First-principles data

trigonal MoSiGe (P3212) was studied in hybrid DFT (HSE06) (remark: doubtful: it includes the strain energy of another functional's geometry), where its ΔH_mix relative to MoSi2 (P6222) and MoGe2 (P6222) equals 30.08 meV/atom.
monoclinic Mo3SiGe5 (C2) was studied in vdW-DF3-opt1, where its ΔH_mix relative to MoSi2 (P6222) and MoGe2 (P6222) equals 13.38 meV/atom.